Simulation summary

With rev-vdW-DF2//r2SCAN+rVV10, we obtain for the removal of one surface atom as SiF(g) on Si(111) with one Cl on every top Si atom after Cl→F exchange of 0.9 per nm² (1.15 nm² cell) (remark: not checked against measurements; an upper bound) an E_rem, lowest value among the sites found, any ligands sourced from the surface of 5.57 eV.
Calculations on the removal of one surface atom as HfCl4(g) on rearranged form of bare monoclinic HfO2(001), after adsorbing 8.5 HCl per nm² (1.05 nm² cell) with rev-vdW-DF2//r2SCAN+rVV10 (remark: not checked against measurements; a rebuilt layer, which a real surface needn't reach; an upper bound) yield an E_rem, lowest value among the sites found, any ligands sourced from the surface of 2.63 eV.
Calculations on the removal of one surface atom as CuBr(g) on Br-covered Cu(111) at a coverage of 13.7 Br atoms/nm², starting from the clean surface (0.66 nm² cell) with rev-vdW-DF2//r2SCAN+rVV10 (remark: not checked against measurements; a rebuilt layer, which a real surface needn't reach; an upper bound) yield an E_rem, lowest value among the sites found, any ligands sourced from the surface of 2.77 eV.